Relaxed structures from a DFT study of H2 adsorbed on Al/Ni-terminated NiAl(110) precovered with 4.3 N(CH3)2 per nm²

They can include metastable forms and reference structures, such as a clean host or a free molecule. Learned potentials proposed many of the starting structures, and made any amorphous part.

A slab (Al32C8H26N4Ni32), relaxed in rev-vdW-DF2 with the first 32 atoms held:
102
Lattice="9.9787 0 0 -3.3262 9.408 0 0 0 25" pbc="T T F"
Ni 0 0 6
Al 2.495 0 6
Ni 4.989 0 6
Al 7.484 0 6
Al -0.832 2.352 6
Ni 1.663 2.352 6
Al 4.158 2.352 6
Ni 6.652 2.352 6
Ni -1.663 4.704 6
Al 0.832 4.704 6
Ni 3.326 4.704 6
Al 5.821 4.704 6
Al -2.495 7.056 6
Ni 0 7.056 6
Al 2.495 7.056 6
Ni 4.989 7.056 6
Al 0.832 1.176 8.037
Ni 3.326 1.176 8.037
Al 5.821 1.176 8.037
Ni 8.316 1.176 8.037
Ni 0 3.528 8.037
Al 2.495 3.528 8.037
Ni 4.989 3.528 8.037
Al 7.484 3.528 8.037
Al -0.832 5.88 8.037
Ni 1.663 5.88 8.037
Al 4.158 5.88 8.037
Ni 6.653 5.88 8.037
Ni -1.663 8.232 8.037
Al 0.832 8.232 8.037
Ni 3.326 8.232 8.037
Al 5.821 8.232 8.037
Al 4.153 2.288 10.038
Al -0.773 2.378 10.038
Ni 6.685 2.394 10.026
Ni 3.297 4.66 10.027
Al 7.479 6.993 10.039
Ni 0.032 7.098 10.027
Al 2.553 7.081 10.038
Ni 6.624 9.364 10.027
Al 2.509 0.002 10.053
Ni 1.715 2.372 10.122
Ni 8.314 4.649 10.122
Al 0.834 4.69 10.053
Al 5.835 4.707 10.053
Ni 5.042 7.077 10.122
Ni 1.661 9.352 10.122
Al 4.16 9.394 10.053
Ni 8.362 1.256 11.894
Ni 4.929 3.458 11.894
Ni 1.709 5.959 11.894
Ni -1.723 8.162 11.895
Al 0.806 1.11 11.999
Al 5.874 1.223 11.997
Al 4.132 5.814 11.998
Al -0.778 5.927 11.999
Ni 3.3 1.105 12.098
Ni 0.058 3.577 12.099
Ni 6.626 5.809 12.099
Ni 3.384 8.281 12.098
Al 2.534 3.46 12.309
Al 7.561 3.513 12.308
Al 0.909 8.216 12.307
Al 5.861 8.165 12.309
N 1.363 3.626 13.864
N 7.014 4.562 13.863
N 4.687 8.331 13.862
N 0.365 9.267 13.862
H 8.319 1.029 14.064
H 5.133 3.567 14.066
H 1.678 5.731 14.066
H -1.517 8.274 14.07
H 5.559 0.796 14.279
H 1.097 1.554 14.285
H -1.098 5.5 14.283
H 4.422 6.259 14.282
C 8.193 0.125 14.691
C 5.941 3.994 14.692
C 1.544 4.828 14.693
C -0.708 8.702 14.693
C 4.652 0.445 14.796
C 1.129 2.527 14.8
C 7.973 5.148 14.799
C 4.454 7.232 14.798
H 9.096 0.023 15.326
H 4.214 1.312 15.327
H 0.168 2.655 15.333
H 6.339 3.181 15.334
H 2.443 4.722 15.334
H 7.534 6.014 15.329
H 3.493 7.358 15.33
H -0.309 7.89 15.336
H 2.176 0.055 15.36
H 7.332 0.289 15.363
H 5.496 4.753 15.359
H 0.68 4.997 15.36
H 1.938 2.47 15.559
H 8.294 4.405 15.558
H 5.263 7.175 15.555
H 1.647 9.11 15.556
H -2.237 7.991 17.522
H 7.027 8.217 17.562

A slab (Al32C8H26N4Ni32), relaxed in rev-vdW-DF2 with the first 32 atoms held:
102
Lattice="9.9787 0 0 -3.3262 9.408 0 0 0 25" pbc="T T F"
Ni 0 0 6
Al 2.495 0 6
Ni 4.989 0 6
Al 7.484 0 6
Al -0.832 2.352 6
Ni 1.663 2.352 6
Al 4.158 2.352 6
Ni 6.652 2.352 6
Ni -1.663 4.704 6
Al 0.832 4.704 6
Ni 3.326 4.704 6
Al 5.821 4.704 6
Al -2.495 7.056 6
Ni 0 7.056 6
Al 2.495 7.056 6
Ni 4.989 7.056 6
Al 0.832 1.176 8.037
Ni 3.326 1.176 8.037
Al 5.821 1.176 8.037
Ni 8.316 1.176 8.037
Ni 0 3.528 8.037
Al 2.495 3.528 8.037
Ni 4.989 3.528 8.037
Al 7.484 3.528 8.037
Al -0.832 5.88 8.037
Ni 1.663 5.88 8.037
Al 4.158 5.88 8.037
Ni 6.653 5.88 8.037
Ni -1.663 8.232 8.037
Al 0.832 8.232 8.037
Ni 3.326 8.232 8.037
Al 5.821 8.232 8.037
Ni 4.931 0.001 10.047
Ni 6.719 2.361 10.003
Ni -1.643 4.651 10.047
Al 5.818 4.695 9.984
Al 7.452 7.029 9.982
Ni -0.016 7.122 10.003
Al 2.486 7.051 9.984
Al 4.141 9.37 9.983
Ni 6.631 9.38 10.019
Al 2.487 0.051 10.092
Al -0.782 2.363 10.091
Al 4.155 2.36 10.097
Al 0.839 4.705 10.099
Ni 1.712 2.422 10.159
Ni 3.341 4.727 10.168
Ni 4.961 7.018 10.155
Ni 8.29 1.012 11.87
Ni 5.141 3.589 11.914
Ni 6.683 5.776 11.867
Ni 1.668 6.046 11.916
Ni -1.813 8.154 11.87
Ni 3.213 8.227 11.867
Al 5.865 1.222 11.994
Al -0.805 5.939 11.996
Al 0.808 1.146 12.062
Ni 3.291 1.239 12.155
Ni 0.067 3.515 12.156
Al 7.54 3.512 12.303
Al 5.749 8.135 12.308
Al 0.792 8.283 12.304
Al 2.565 3.632 12.356
Al 4.177 5.906 12.722
N 8.742 3.436 13.86
N 0.321 9.395 13.86
H 8.581 1.314 13.981
N 3.258 4.607 14.023
N 5.114 7.237 14.016
H -1.631 8.547 13.98
H 4.956 3.354 14.303
H 1.515 5.795 14.312
H 6.827 6.042 14.263
H 3.397 8.428 14.255
H 5.563 0.783 14.391
H -1.11 5.507 14.391
C 8.733 2.191 14.64
C -0.854 8.98 14.639
C 4.651 0.376 14.857
C 4.131 3.793 14.889
C -1.196 4.512 14.857
C 2.203 5.158 14.894
C 6.178 6.688 14.868
C 4.23 8.05 14.863
H 2.021 0.428 15.18
H -0.29 2.046 15.182
H 3.547 2.975 15.348
H 1.624 4.335 15.35
H 6.793 7.495 15.311
H 4.771 8.912 15.298
H 7.909 2.2 15.385
H -0.577 8.206 15.385
H 4.251 1.148 15.535
H -0.333 4.386 15.531
H 7.87 4.501 15.484
H 1.614 8.916 15.481
H 4.557 4.401 15.707
H 2.638 5.757 15.714
H 5.757 6.095 15.7
H 3.821 7.455 15.699
H 0.257 6.705 17.241
H 0.161 6.187 17.776

A slab (Al32C8H26N4Ni32), relaxed in rev-vdW-DF2 with the first 32 atoms held:
102
Lattice="9.9787 0 0 -3.3262 9.408 0 0 0 25" pbc="T T F"
Ni 0 0 6
Al 2.495 0 6
Ni 4.989 0 6
Al 7.484 0 6
Al -0.832 2.352 6
Ni 1.663 2.352 6
Al 4.158 2.352 6
Ni 6.652 2.352 6
Ni -1.663 4.704 6
Al 0.832 4.704 6
Ni 3.326 4.704 6
Al 5.821 4.704 6
Al -2.495 7.056 6
Ni 0 7.056 6
Al 2.495 7.056 6
Ni 4.989 7.056 6
Al 0.832 1.176 8.037
Ni 3.326 1.176 8.037
Al 5.821 1.176 8.037
Ni 8.316 1.176 8.037
Ni 0 3.528 8.037
Al 2.495 3.528 8.037
Ni 4.989 3.528 8.037
Al 7.484 3.528 8.037
Al -0.832 5.88 8.037
Ni 1.663 5.88 8.037
Al 4.158 5.88 8.037
Ni 6.653 5.88 8.037
Ni -1.663 8.232 8.037
Al 0.832 8.232 8.037
Ni 3.326 8.232 8.037
Al 5.821 8.232 8.037
Al 4.167 2.337 10.046
Al -0.793 2.385 10.042
Ni 6.713 2.393 10.007
Al 0.799 4.676 10.047
Al 5.804 4.716 9.971
Al -2.496 7.08 10.048
Al 4.089 9.373 10.036
Al 2.45 0.001 10.089
Ni 1.745 2.429 10.142
Ni 3.304 4.691 10.059
Ni 8.297 4.692 10.067
Ni 0 7.099 10.063
Al 2.492 7.067 10.068
Ni 4.985 7.088 10.079
Ni 1.583 9.362 10.134
Ni 6.597 9.367 10.063
Ni 8.289 1.137 11.843
Ni 5.041 3.586 11.89
Ni 1.644 5.788 11.896
Ni 6.618 5.814 11.866
Al 0.814 1.205 11.955
Al 5.859 1.254 11.974
Al -0.804 5.897 12.015
Ni 3.344 1.174 12.052
Ni -0.003 3.499 12.135
Al 4.178 5.882 12.073
Ni -1.733 8.143 12.124
Ni 3.282 8.198 12.13
Al 7.462 3.557 12.256
Al 0.781 8.213 12.292
Al 5.742 8.282 12.285
Al 2.547 3.583 12.525
H 3.335 0.74 13.603
H 3.193 1.613 13.631
N 2.007 8.168 13.829
N 6.967 8.258 13.819
N 8.549 3.46 13.87
H 1.753 6.05 14.024
H 8.266 1.355 14.066
H 6.567 6.191 14.126
H 0.654 0.935 14.188
H 5.553 0.843 14.286
H 4.958 3.682 14.308
H -1.188 5.532 14.307
N 2.862 3.476 14.391
C 1.997 6.938 14.64
C 8.299 2.267 14.69
C 6.75 7.11 14.708
C -2.674 9.368 14.707
H 0.852 3.169 14.831
C -1.364 4.572 14.816
C 2.235 9.264 14.775
C 4.138 3.643 15.048
H 2.984 6.759 15.108
H -1.668 9.229 15.146
H 7.325 2.359 15.214
H 3.217 9.149 15.273
C 1.803 3.324 15.356
H 7.671 4.656 15.389
H -2.359 6.952 15.369
H 1.236 7.011 15.444
H 5.864 7.288 15.352
H 9.902 0.041 15.536
H 9.076 2.141 15.464
H -0.545 4.436 15.543
H 4.183 4.58 15.647
H 1.451 9.281 15.561
H 4.345 2.805 15.751
H 1.982 2.457 16.032
H 1.701 4.216 16.015

A slab (Al32C8H26N4Ni32), relaxed in rev-vdW-DF2 with the first 32 atoms held:
102
Lattice="9.9787 0 0 -3.3262 9.408 0 0 0 25" pbc="T T F"
Ni 0 0 6
Al 2.495 0 6
Ni 4.989 0 6
Al 7.484 0 6
Al -0.832 2.352 6
Ni 1.663 2.352 6
Al 4.158 2.352 6
Ni 6.652 2.352 6
Ni -1.663 4.704 6
Al 0.832 4.704 6
Ni 3.326 4.704 6
Al 5.821 4.704 6
Al -2.495 7.056 6
Ni 0 7.056 6
Al 2.495 7.056 6
Ni 4.989 7.056 6
Al 0.832 1.176 8.037
Ni 3.326 1.176 8.037
Al 5.821 1.176 8.037
Ni 8.316 1.176 8.037
Ni 0 3.528 8.037
Al 2.495 3.528 8.037
Ni 4.989 3.528 8.037
Al 7.484 3.528 8.037
Al -0.832 5.88 8.037
Ni 1.663 5.88 8.037
Al 4.158 5.88 8.037
Ni 6.653 5.88 8.037
Ni -1.663 8.232 8.037
Al 0.832 8.232 8.037
Ni 3.326 8.232 8.037
Al 5.821 8.232 8.037
Al 7.482 0.011 10.014
Ni 6.603 2.343 10.009
Al -2.477 7.072 10.025
Al 2.524 7.081 9.996
Ni 5.04 7.099 10.008
Al -0.863 9.386 10.002
Al -0.831 2.375 10.064
Ni 1.649 2.38 10.103
Al 4.14 2.352 10.073
Ni -1.646 4.741 10.077
Al 0.805 4.7 10.096
Ni 3.302 4.669 10.066
Al 5.798 4.689 10.051
Ni 0.04 7.053 10.148
Ni 1.623 9.387 10.052
Ni 6.627 9.405 10.052
Ni 3.28 1.026 11.883
Ni 8.3 1.145 11.927
Ni 6.685 5.92 11.899
Ni 1.79 5.958 11.876
Ni -1.667 8.222 11.944
Ni 3.381 8.249 11.914
Al 7.42 3.487 12.007
Al 4.235 5.949 11.993
Al 5.849 1.129 12.091
Al 0.811 1.163 12.132
Ni -0.01 3.508 12.123
Ni 4.984 3.464 12.092
Al 2.495 3.54 12.241
Al -0.861 5.896 12.321
Al 0.877 8.206 12.521
Al 5.849 8.236 12.59
N 3.722 3.479 13.772
N -0.431 4.698 13.813
H 3.434 1.367 13.97
H 1.537 5.475 14.035
H 7.543 4.077 14.267
H 3.894 5.565 14.26
N 0.87 8.231 14.383
H 8.455 0.882 14.546
N 5.834 8.312 14.45
C 3.713 2.247 14.579
C 0.762 4.957 14.631
H 2.966 8.101 14.555
H -1.219 8.432 14.56
C -1.446 4.186 14.746
C 4.019 4.565 14.714
H 6.522 6.348 14.698
H 4.708 2.046 15.019
H 1.183 4.011 15.018
H 5.056 4.489 15.081
C 8.83 0.086 15.213
H 8.829 3.203 15.151
C 2.068 8.193 15.191
C -0.319 8.36 15.194
C 6.213 7.213 15.307
H 2.978 2.333 15.404
H 0.511 5.604 15.492
H 3.341 4.524 15.588
H -1.581 4.888 15.592
H 9.714 0.484 15.761
H 2.176 9.115 15.803
H -0.282 9.263 15.843
H 2.061 7.341 15.906
H -0.449 7.495 15.88
H 5.375 6.9 15.966
H 7.059 7.481 15.974
H 4.721 9.286 15.972
H 6.812 2.221 16.782
H 6.597 2.825 17.175

A slab (Al32C8H26N4Ni32), relaxed in rev-vdW-DF2 with the first 32 atoms held:
102
Lattice="9.9787 0 0 -3.3262 9.408 0 0 0 25" pbc="T T F"
Ni 0 0 6
Al 2.495 0 6
Ni 4.989 0 6
Al 7.484 0 6
Al -0.832 2.352 6
Ni 1.663 2.352 6
Al 4.158 2.352 6
Ni 6.652 2.352 6
Ni -1.663 4.704 6
Al 0.832 4.704 6
Ni 3.326 4.704 6
Al 5.821 4.704 6
Al -2.495 7.056 6
Ni 0 7.056 6
Al 2.495 7.056 6
Ni 4.989 7.056 6
Al 0.832 1.176 8.037
Ni 3.326 1.176 8.037
Al 5.821 1.176 8.037
Ni 8.316 1.176 8.037
Ni 0 3.528 8.037
Al 2.495 3.528 8.037
Ni 4.989 3.528 8.037
Al 7.484 3.528 8.037
Al -0.832 5.88 8.037
Ni 1.663 5.88 8.037
Al 4.158 5.88 8.037
Ni 6.653 5.88 8.037
Ni -1.663 8.232 8.037
Al 0.832 8.232 8.037
Ni 3.326 8.232 8.037
Al 5.821 8.232 8.037
Al 2.535 0.015 10.001
Al 7.502 0.018 10.015
Al 9.126 2.34 9.994
Al 4.143 2.363 10.046
Ni 3.288 4.705 9.996
Al 2.468 7.04 10.033
Ni 5.041 0.091 10.068
Ni 1.635 2.288 10.116
Ni 6.63 2.362 10.059
Al 0.823 4.695 10.062
Al 5.825 4.734 10.061
Ni 8.304 4.727 10.088
Ni -0.05 6.999 10.064
Al 7.446 7.044 10.093
Ni 4.998 7.094 10.075
Ni -3.287 9.404 10.149
Ni 8.329 1.172 11.92
Ni -0.037 3.404 11.883
Ni 4.991 3.536 11.927
Al 0.912 8.233 11.926
Ni -1.568 8.29 11.87
Ni 3.35 8.27 11.885
Ni 3.335 1.168 12.036
Al 4.082 5.85 12.013
Al 2.525 3.524 12.061
Al 7.482 3.535 12.131
Ni 1.639 5.82 12.095
Ni 6.627 5.866 12.137
Al -0.848 5.876 12.25
Al 5.778 8.241 12.294
Al 0.813 1.182 12.544
Al 5.925 1.195 12.504
H 3.043 0.709 13.516
H 3.869 1.079 13.561
N 0.377 5.871 13.784
N 6.211 7.091 13.819
H -1.803 7.879 14
H 0.167 3.758 14.057
H 0.547 7.971 14.199
H 8.586 0.89 14.331
H 4.214 6.471 14.291
N 0.667 1.333 14.41
N 5.776 1.286 14.382
H 5.139 3.292 14.444
C 0.404 4.67 14.633
C -2.568 7.37 14.617
C 0.666 6.988 14.687
H 3.115 8.728 14.686
C 5.203 6.594 14.768
H 2.537 2.19 14.933
H -2.133 6.434 15.013
C 9.365 1.168 15.062
C 5.521 2.506 15.119
H 1.403 4.534 15.086
H 1.702 6.926 15.061
H 5.505 5.619 15.191
C 6.117 0.197 15.269
C 1.684 1.665 15.386
H -0.337 4.761 15.454
H -2.804 8.033 15.471
H 9.027 2.106 15.558
H 6.441 2.898 15.606
H -0.015 6.98 15.561
H 5.07 7.313 15.6
H 9.392 0.386 15.851
H 2.083 0.768 15.915
H 4.772 2.347 15.924
H 1.925 9.305 15.901
H 6.934 0.469 15.968
H 1.273 2.331 16.169

A slab (Al32C8H24N4Ni32), relaxed in rev-vdW-DF2 with the first 32 atoms held:
100
Lattice="9.9787 0 0 -3.3262 9.408 0 0 0 25" pbc="T T F"
Ni 0 0 6
Al 2.495 0 6
Ni 4.989 0 6
Al 7.484 0 6
Al -0.832 2.352 6
Ni 1.663 2.352 6
Al 4.158 2.352 6
Ni 6.652 2.352 6
Ni -1.663 4.704 6
Al 0.832 4.704 6
Ni 3.326 4.704 6
Al 5.821 4.704 6
Al -2.495 7.056 6
Ni 0 7.056 6
Al 2.495 7.056 6
Ni 4.989 7.056 6
Al 0.832 1.176 8.037
Ni 3.326 1.176 8.037
Al 5.821 1.176 8.037
Ni 8.316 1.176 8.037
Ni 0 3.528 8.037
Al 2.495 3.528 8.037
Ni 4.989 3.528 8.037
Al 7.484 3.528 8.037
Al -0.832 5.88 8.037
Ni 1.663 5.88 8.037
Al 4.158 5.88 8.037
Ni 6.653 5.88 8.037
Ni -1.663 8.232 8.037
Al 0.832 8.232 8.037
Ni 3.326 8.232 8.037
Al 5.821 8.232 8.037
Al 7.482 0.011 10.014
Ni 6.603 2.342 10.009
Al -2.476 7.072 10.025
Al 2.524 7.08 9.997
Ni 5.04 7.099 10.009
Al -0.862 9.386 10.002
Al -0.83 2.375 10.064
Ni 1.649 2.38 10.103
Al 4.14 2.351 10.074
Ni -1.645 4.741 10.077
Al 0.806 4.699 10.097
Ni 3.303 4.668 10.067
Al 5.799 4.689 10.051
Ni 0.04 7.052 10.148
Ni 1.624 9.387 10.052
Ni 6.628 9.405 10.053
Ni 3.281 1.025 11.884
Ni 8.301 1.145 11.927
Ni 6.686 5.92 11.899
Ni 1.79 5.955 11.877
Ni -1.666 8.221 11.944
Ni 3.381 8.247 11.913
Al 7.421 3.486 12.006
Al 4.235 5.948 11.993
Al 5.85 1.128 12.09
Al 0.813 1.162 12.133
Ni -0.01 3.506 12.125
Ni 4.986 3.465 12.093
Al 2.497 3.537 12.244
Al -0.859 5.894 12.322
Al 0.878 8.204 12.521
Al 5.85 8.235 12.588
N 3.727 3.479 13.775
N -0.435 4.695 13.816
H 3.456 1.365 13.977
H 1.534 5.467 14.042
H 7.534 4.088 14.263
H 3.893 5.566 14.26
N 0.87 8.226 14.383
N 5.832 8.315 14.447
H 8.457 0.887 14.538
C 3.725 2.249 14.585
C 0.757 4.95 14.636
H 2.966 8.092 14.555
H -1.219 8.427 14.558
C -1.457 4.191 14.747
C 4.017 4.568 14.716
H 6.519 6.352 14.7
H 4.721 2.058 15.029
H 1.175 4.003 15.023
H 5.053 4.493 15.088
C 8.831 0.092 15.207
H 8.81 3.205 15.154
C 2.068 8.188 15.19
C -0.319 8.356 15.193
C 6.21 7.218 15.306
H 2.986 2.331 15.407
H 0.507 5.597 15.497
H 3.336 4.527 15.588
H -1.589 4.896 15.59
H 9.716 0.49 15.752
H 2.179 9.111 15.799
H -0.283 9.26 15.841
H 2.06 7.338 15.908
H -0.449 7.492 15.88
H 5.371 6.907 15.966
H 7.056 7.488 15.974
H 4.721 9.297 15.966
